Simulation summary

Task: estimate the DFT (r2SCAN) result for an In atom (bonded to 5 O; to 6 O without the defect; 2.04 Å from the defect) at an O vacancy holding one H (charge -1; as H on metal; the missing O was bonded to 1 In and 2 Ga; nearest metals Ga at 1.7 Å, Ga at 1.9 Å, In at 2.0 Å, In at 3.2 Å and Ga at 3.2 Å) in amorphous indium-gallium oxide (3:1 In:Ga) (remark: not checked against measurements; a learned potential made the glass; it may ionize in a larger cell; metals trap two of the electrons, and in HSE06 such forms are almost never as stable as charge +1; without the cell's charged background, about 0.2 eV higher per unit of positive charge; with the core hole its sign may differ).
Answer: In 1s BE shift (initial state only) vs. mean In BE of the defect-free film -0.43 eV and change in the atom's initial-state In 1s binding energy on introducing the defect 0.09 eV

Task: estimate the DFT (r2SCAN) result for an In atom (bonded to 6 O; 3.90 Å from the defect) at interstitial H (charge -1; as H on metal; nearest metals In at 1.7 Å, In at 1.9 Å, In at 2.7 Å, In at 2.8 Å and In at 3.4 Å) in amorphous indium-zinc oxide (1:1 In:Zn) (remark: not checked against measurements; a learned potential made the glass; usually not the lowest form at this charge; without the cell's charged background, about 0.2 eV higher per unit of positive charge; with the core hole its sign may differ).
Answer: In 1s BE shift (initial state only) vs. mean In BE of the defect-free film 0.20 eV and change in the atom's initial-state In 1s binding energy on introducing the defect 0.09 eV

Q: What does DFT (r2SCAN) give for an In atom (bonded to 5 O; 2.98 Å from the defect) at an O vacancy holding one H (charge +1; as H on metal; the missing O was bonded to 1 Ga and 2 Zn; nearest metals Ga at 1.9 Å, Zn at 2.0 Å, Zn at 2.3 Å, In at 3.0 Å and Ga at 3.4 Å) in amorphous InGaZnO_x (In/Ga/Zn molar ratio 5/1/3) (remark: not checked against measurements; a learned potential made the glass; without the cell's charged background, about 0.2 eV higher per unit of positive charge; with the core hole its sign may differ)?
A: The In 1s BE shift (initial state only) vs. mean In BE of the defect-free film is 0.53 eV and the change in the atom's initial-state In 1s binding energy on introducing the defect is -0.02 eV.

Q: What does DFT (r2SCAN) give for an In atom (bonded to 5 O; 3.14 Å from the defect) at an O vacancy (charge +2; the missing O was bonded to 2 In and 2 Zn; nearest metals Zn at 2.5 Å, Zn at 2.5 Å, In at 2.5 Å, In at 3.0 Å and Zn at 3.1 Å) in amorphous In-Ga-Zn oxide (In:Ga:Zn = 2:1:3) (remark: not checked against measurements; a learned potential made the glass; without the cell's charged background, about 0.2 eV higher per unit of positive charge; with the core hole its sign may differ)?
A: The In 1s BE shift (initial state only) vs. mean In BE of the defect-free film is 0.36 eV and the change in the atom's initial-state In 1s binding energy on introducing the defect is 0.04 eV.

Q: What does DFT (r2SCAN) give for an In atom (bonded to 4 O; to 5 O without the defect; 2.54 Å from the defect) at an O vacancy (charge +2; the missing O was bonded to 4 In; nearest metals In at 2.2 Å, In at 2.5 Å, In at 2.9 Å, In at 3.0 Å and In at 3.6 Å) in amorphous In2O3 (remark: not checked against measurements; a learned potential made the glass; without the cell's charged background, about 0.2 eV higher per unit of positive charge; with the core hole its sign may differ)?
A: The In 1s BE shift (initial state only) vs. mean In BE of the defect-free film is 0.62 eV and the change in the atom's initial-state In 1s binding energy on introducing the defect is 0.24 eV.

Task: estimate the DFT (r2SCAN) result for an In atom (bonded to 5 O; 2.94 Å from the defect) at interstitial H (charge +1; as a hydroxyl; nearest metals In at 2.7 Å, In at 2.7 Å, In at 2.9 Å, Ga at 2.9 Å and In at 3.0 Å) in amorphous In-Ga oxide (In:Ga = 1:1) (remark: not checked against measurements; a learned potential made the glass; without the cell's charged background, about 0.2 eV higher per unit of positive charge; with the core hole its sign may differ).
Answer: In 1s BE shift (initial state only) vs. mean In BE of the defect-free film 0.09 eV and change in the atom's initial-state In 1s binding energy on introducing the defect 0.01 eV

Task: estimate the DFT (r2SCAN) result for an In atom (bonded to 6 O; 3.38 Å from the defect) at an O vacancy holding two H (charge 0; as two H on metals; the missing O was bonded to 1 In and 3 Zn; nearest metals Zn at 1.9 Å, Zn at 2.1 Å, In at 2.1 Å, Zn at 2.8 Å and Zn at 3.3 Å) in amorphous InGaZnO_x (In/Ga/Zn molar ratio 3/1/1) (remark: not checked against measurements; a learned potential made the glass; with the core hole its sign may differ).
Answer: In 1s BE shift (initial state only) vs. mean In BE of the defect-free film 0.11 eV and change in the atom's initial-state In 1s binding energy on introducing the defect -0.11 eV

Q: What does DFT (r2SCAN) give for an In atom (bonded to 6 O and 1 H; to 6 O without the defect; 2.01 Å from the defect) at interstitial H (charge -1; as H on metal; nearest metals Ga at 1.9 Å, In at 2.0 Å, Zn at 2.5 Å, In at 3.0 Å and In at 3.1 Å) in amorphous InGaZnO_x (In/Ga/Zn molar ratio 2/1/1) (remark: not checked against measurements; a learned potential made the glass; usually not the lowest form at this charge; without the cell's charged background, about 0.2 eV higher per unit of positive charge; with the core hole its sign may differ)?
A: The In 1s BE shift (initial state only) vs. mean In BE of the defect-free film is -0.01 eV and the change in the atom's initial-state In 1s binding energy on introducing the defect is -0.22 eV.

Q: What does DFT (r2SCAN) give for an In atom (neighbours O at 2.10, 2.13, 2.14 and 2.19 Å; H at 1.83 Å; nearest metal Zn at 2.99 Å; 1.83 Å from the defect) at an O vacancy holding two H (charge +2; as one H on metal and a hydroxyl; the missing O was bonded to 2 In and 2 Zn; nearest metals In at 1.9 Å, In at 2.1 Å, Zn at 2.4 Å, Zn at 3.1 Å and Ga at 3.6 Å) in amorphous InGaZnO4 of low density (5.53 g/cm³) (remark: not checked against measurements; a learned potential made the glass; without the cell's charged background, about 0.2 eV higher per unit of positive charge; with the core hole its sign may differ)?
A: The In 1s BE shift (initial state only) vs. mean In BE of the defect-free film is 0.93 eV and the change in the atom's initial-state In 1s binding energy on introducing the defect is 0.91 eV.

Task: estimate the DFT (r2SCAN) result for an In atom (bonded to 6 O; 2.63 Å from the defect) at interstitial H (charge +1; as a hydroxyl; nearest metals In at 2.4 Å, In at 2.5 Å, In at 2.6 Å, In at 2.8 Å and In at 3.3 Å) in amorphous indium-zinc oxide (5:1 In:Zn) (remark: not checked against measurements; a learned potential made the glass; without the cell's charged background, about 0.2 eV higher per unit of positive charge; with the core hole its sign may differ).
Answer: In 1s BE shift (initial state only) vs. mean In BE of the defect-free film -0.05 eV and change in the atom's initial-state In 1s binding energy on introducing the defect 0.32 eV

Q: What does DFT (r2SCAN) give for an In atom (bonded to 5 O; 3.73 Å from the defect) at an O vacancy holding one H (charge -1; as H on metal; the missing O was bonded to 2 Ga and 2 Zn; nearest metals Ga at 1.3 Å, Zn at 1.8 Å, Zn at 2.0 Å, Zn at 3.1 Å and Ga at 3.6 Å) in amorphous InGaZnO_x (In/Ga/Zn molar ratio 1/3/6) (remark: not checked against measurements; a learned potential made the glass; metals trap two of the electrons, and in HSE06 such forms are almost never as stable as charge +1; includes a lasting rearrangement of the glass; without the cell's charged background, about 0.2 eV higher per unit of positive charge; with the core hole its sign may differ)?
A: The In 1s BE shift (initial state only) vs. mean In BE of the defect-free film is 0.15 eV and the change in the atom's initial-state In 1s binding energy on introducing the defect is 0.10 eV.

Task: estimate the DFT (r2SCAN) result for an In atom (bonded to 5 O; 3.67 Å from the defect) at an O vacancy (charge +2; the missing O was bonded to 1 Ga and 3 Zn; nearest metals Zn at 2.2 Å, Zn at 2.4 Å, Ga at 2.7 Å, Zn at 2.9 Å and In at 3.5 Å) in amorphous In-Ga-Zn oxide (In:Ga:Zn = 1:2:1) (remark: not checked against measurements; a learned potential made the glass; without the cell's charged background, about 0.2 eV higher per unit of positive charge; with the core hole its sign may differ).
Answer: In 1s BE shift (initial state only) vs. mean In BE of the defect-free film -0.20 eV and change in the atom's initial-state In 1s binding energy on introducing the defect 0.00 eV

Q: What does DFT (r2SCAN) give for an In atom (bonded to 5 O and 1 H; to 5 O without the defect; 2.04 Å from the defect) at interstitial H (charge -1; as H on metal; nearest metals Zn at 1.7 Å, In at 2.0 Å, Zn at 2.4 Å, Zn at 3.1 Å and Ga at 3.3 Å) in amorphous In-Ga-Zn oxide (In:Ga:Zn = 1:1:4) (remark: not checked against measurements; a learned potential made the glass; usually not the lowest form at this charge; without the cell's charged background, about 0.2 eV higher per unit of positive charge; with the core hole its sign may differ)?
A: The In 1s BE shift (initial state only) vs. mean In BE of the defect-free film is 0.17 eV and the change in the atom's initial-state In 1s binding energy on introducing the defect is -0.03 eV.

Task: estimate the DFT (r2SCAN) result for an In atom (bonded to 4 O; to 5 O without the defect; 2.28 Å from the defect) at an O vacancy (charge 0; the missing O was bonded to 2 In and 1 Zn; nearest metals Zn at 1.6 Å, In at 1.9 Å, In at 2.3 Å, Zn at 2.7 Å and Zn at 3.1 Å) in amorphous indium-zinc oxide (1:3 In:Zn) (remark: not checked against measurements; a learned potential made the glass; it may ionize in a larger cell; with the core hole its sign may differ).
Answer: In 1s BE shift (initial state only) vs. mean In BE of the defect-free film 0.28 eV and change in the atom's initial-state In 1s binding energy on introducing the defect 0.59 eV

Task: estimate the DFT (r2SCAN) result for an In atom (bonded to 5 O; 2.68 Å from the defect) at interstitial H (charge -1; as H on metal; nearest metals Zn at 1.7 Å, Zn at 1.7 Å, In at 2.7 Å, In at 3.2 Å and Zn at 3.4 Å) in amorphous InGaZnO_x (In/Ga/Zn molar ratio 2/1/2) (remark: not checked against measurements; a learned potential made the glass; usually not the lowest form at this charge; without the cell's charged background, about 0.2 eV higher per unit of positive charge; with the core hole its sign may differ).
Answer: In 1s BE shift (initial state only) vs. mean In BE of the defect-free film 0.20 eV and change in the atom's initial-state In 1s binding energy on introducing the defect 0.01 eV

Q: What does DFT (r2SCAN) give for an In atom (neighbours O at 2.03, 2.14, 2.15, 2.15 and 2.35 Å; nearest metal Zn at 3.01 Å; 2.36 Å from the defect) at an O vacancy (charge +2; the missing O was bonded to 3 In and 1 Zn; nearest metals In at 2.4 Å, In at 2.4 Å, In at 2.4 Å, Zn at 2.9 Å and In at 3.2 Å) in amorphous InGaZnO_x (In/Ga/Zn molar ratio 3/1/2) (remark: not checked against measurements; a learned potential made the glass; without the cell's charged background, about 0.2 eV higher per unit of positive charge; with the core hole its sign may differ)?
A: The In 1s BE shift (initial state only) vs. mean In BE of the defect-free film is 0.46 eV and the change in the atom's initial-state In 1s binding energy on introducing the defect is 0.74 eV.

Task: estimate the DFT (r2SCAN) result for an In atom (bonded to 6 O; 3.79 Å from the defect) at interstitial H (charge -1; as H on metal; nearest metals In at 1.8 Å, In at 2.1 Å, Zn at 2.2 Å, Zn at 2.8 Å and Ga at 3.0 Å) in amorphous InGaZnO_x (In/Ga/Zn molar ratio 4/1/1) (remark: not checked against measurements; a learned potential made the glass; the structure isn't a minimum in HSE06; usually not the lowest form at this charge; without the cell's charged background, about 0.2 eV higher per unit of positive charge; with the core hole its sign may differ).
Answer: In 1s BE shift (initial state only) vs. mean In BE of the defect-free film 0.01 eV and change in the atom's initial-state In 1s binding energy on introducing the defect 0.02 eV

Task: estimate the DFT (r2SCAN) result for an In atom (bonded to 6 O; 3.64 Å from the defect) at interstitial H (charge +1; as a hydroxyl; nearest metals Ga at 2.4 Å, In at 2.6 Å, In at 2.9 Å, In at 3.1 Å and In at 3.3 Å) in amorphous InGaZnO_x (In/Ga/Zn molar ratio 10/1/1) (remark: not checked against measurements; a learned potential made the glass; includes a lasting rearrangement of the glass; without the cell's charged background, about 0.2 eV higher per unit of positive charge; with the core hole its sign may differ).
Answer: In 1s BE shift (initial state only) vs. mean In BE of the defect-free film -0.04 eV and change in the atom's initial-state In 1s binding energy on introducing the defect 0.10 eV

Q: What does DFT (r2SCAN) give for an In atom (bonded to 5 O and 1 H; to 5 O without the defect; 1.91 Å from the defect) at interstitial H (charge -1; as H on metal; nearest metals Zn at 1.7 Å, In at 1.9 Å, Zn at 3.2 Å, Ga at 3.3 Å and Ga at 3.3 Å) in amorphous In-Ga-Zn oxide (In:Ga:Zn = 1:1:2) (remark: not checked against measurements; a learned potential made the glass; usually not the lowest form at this charge; without the cell's charged background, about 0.2 eV higher per unit of positive charge; with the core hole its sign may differ)?
A: The In 1s BE shift (initial state only) vs. mean In BE of the defect-free film is 0.13 eV and the change in the atom's initial-state In 1s binding energy on introducing the defect is -0.17 eV.

Task: estimate the DFT (r2SCAN) result for an In atom (bonded to 4 O; 3.36 Å from the defect) at interstitial H (charge -1; as H on metal; nearest metals In at 1.9 Å, In at 1.9 Å, In at 3.0 Å, In at 3.1 Å and In at 3.4 Å) in amorphous indium-zinc oxide (2:1 In:Zn) (remark: not checked against measurements; a learned potential made the glass; the structure isn't a minimum in HSE06; usually not the lowest form at this charge; without the cell's charged background, about 0.2 eV higher per unit of positive charge; with the core hole its sign may differ).
Answer: In 1s BE shift (initial state only) vs. mean In BE of the defect-free film 0.32 eV and change in the atom's initial-state In 1s binding energy on introducing the defect -0.07 eV

Task: estimate the DFT (r2SCAN) result for an In atom (bonded to 5 O; 3.16 Å from the defect) at interstitial H (charge +1; as a hydroxyl; nearest metals Ga at 2.4 Å, In at 2.6 Å, Zn at 2.6 Å, Ga at 2.8 Å and In at 3.1 Å) in amorphous In-Ga-Zn oxide (In:Ga:Zn = 3:2:1) (remark: not checked against measurements; a learned potential made the glass; without the cell's charged background, about 0.2 eV higher per unit of positive charge; with the core hole its sign may differ).
Answer: In 1s BE shift (initial state only) vs. mean In BE of the defect-free film 0.47 eV and change in the atom's initial-state In 1s binding energy on introducing the defect 0.16 eV

Q: What does DFT (r2SCAN) give for an In atom (with a share of the trapped electrons; neighbours O at 2.13, 2.21, 2.25, 2.37 and 2.45 Å; nearest metal Ga at 2.59 Å; 3.74 Å from the defect) at interstitial H (charge -1; as a hydroxyl; nearest metals Zn at 2.3 Å, Zn at 2.4 Å, Ga at 2.7 Å, Zn at 2.7 Å and Ga at 2.7 Å) in amorphous InGaZnO_x (In/Ga/Zn molar ratio 2/2/1) (remark: not checked against measurements; a learned potential made the glass; the structure isn't a minimum in HSE06; metals trap two of the electrons, and in HSE06 such forms are almost never as stable as charge +1; without the cell's charged background, about 0.2 eV higher per unit of positive charge; with the core hole its sign may differ)?
A: The In 1s BE shift (initial state only) vs. mean In BE of the defect-free film is 0.09 eV and the change in the atom's initial-state In 1s binding energy on introducing the defect is 0.19 eV.

Q: What does DFT (r2SCAN) give for an In atom (with a share of the trapped electrons; neighbours O at 2.19, 2.23, 2.35, 2.45 and 2.55 Å; nearest metal Zn at 2.72 Å; 2.04 Å from the defect) at an O vacancy (charge 0; the missing O was bonded to 1 In, 1 Ga and 1 Zn; nearest metals Zn at 1.7 Å, In at 2.0 Å, Ga at 2.6 Å, Zn at 3.2 Å and Ga at 3.6 Å) in amorphous InGaZnO_x (In/Ga/Zn molar ratio 1/3/2) (remark: not checked against measurements; a learned potential made the glass; with the core hole its sign may differ)?
A: The In 1s BE shift (initial state only) vs. mean In BE of the defect-free film is 0.01 eV and the change in the atom's initial-state In 1s binding energy on introducing the defect is 0.04 eV.

Task: estimate the DFT (r2SCAN) result for an In atom (bonded to 4 O; to 5 O without the defect; 3.82 Å from the defect) at an O vacancy holding one H (charge -1; as H on metal; the missing O was bonded to 1 In, 1 Ga and 2 Zn; nearest metals Ga at 1.7 Å, Zn at 2.1 Å, In at 2.5 Å, Zn at 2.9 Å and Zn at 3.5 Å) in amorphous InGaZnO_x (In/Ga/Zn molar ratio 4/2/3) (remark: not checked against measurements; a learned potential made the glass; it may ionize in a larger cell; metals trap two of the electrons, and in HSE06 such forms are almost never as stable as charge +1; without the cell's charged background, about 0.2 eV higher per unit of positive charge; with the core hole its sign may differ).
Answer: In 1s BE shift (initial state only) vs. mean In BE of the defect-free film 0.07 eV and change in the atom's initial-state In 1s binding energy on introducing the defect -0.04 eV